DFT results

Crystal  Space group  Functional  Real dielectric function ε1(633 nm)  Imaginary part of the relative permittivity at 633 nm
Sc₄PbC₂Bi  P6̄m2  r²SCAN  0.88  18
Ti4Mn3Co  Pmmm  r²SCAN  3.2  19
Ca₂Ag₆In  P3̄m1  r²SCAN  -17  11
LaRhH₂  P4/mmm  r²SCAN  -1.7  12
YMgGaSn  Pmmm  r²SCAN  -10  24
Hf₄CAs₂N  P3̄m1  r²SCAN  2.9  16
Ca₂Ag₅Zn₂  P4/mmm  r²SCAN  -16  7.9
Ba3Pt2Ga4  C2/m  r²SCAN  -3.7  14
Ba₂Pd₃Cu  R3̄m  r²SCAN  4.8  19
CrGa₄  Im3̄m  r²SCAN  21  15
ZrTa₈Nb₂  C2/m  r²SCAN  -5.2  8.3
Hf₂Al  I4/mcm  r²SCAN  4.8  14
Cu₇Ga  Fm3̄m  r²SCAN  -12  7.1
Ag4ZnIn2  C2/m  r²SCAN  -20  20
Cu₂InTe₃  Imm2  r²SCAN+rVV10  8.0  3.1
HgCd₄O₅  C2/m  r²SCAN  7.4  2.6
MnCu₄  I4/m  r²SCAN  -3.2  16
ZrPdGa₂  Cmcm  r²SCAN  3.7  20
Cr₂Co₃Ni₃  Pmmm  r²SCAN  -5.4  49
La2Sc2CBi2  I4/mmm  r²SCAN+rVV10  8.0  8.8
SrAu₂In  P6₃/mmc  r²SCAN  -9.4  7.0
Sr₂GaSn₃  Cm  r²SCAN  6.4  24
MnRh₅S  P4/mmm  r²SCAN  -4.7  22
VMnFe  P3m1  r²SCAN  2.9  28